First-principles data

## interstitial H near the interface of GeO2 on Ge(110), 4.8 Å into the amorphous GeO2 from interface 2, bonded to 1 O at charge +1, bonded to 1 O at charge -1
DFT-HSE06 results
remark: one site in one model; one charge is only metastable; the H stays a proton, with its electrons on the stack's own atoms; its depth differs with its charge; this method missed its lab check
transition level above valence band of amorphous GeO2 (+1/-1): 4.22 eV
transition level below conduction band of amorphous GeO2 (+1/-1): 0.96 eV